Computed values

At the vdW-DF2 level, ethanoic acid adsorbed on an uncovered cobalt (0001) surface (molecular adsorption, coverage 1.19 nm⁻²) shows a d_min(O_ads-Co_surf) of 2.16 Å.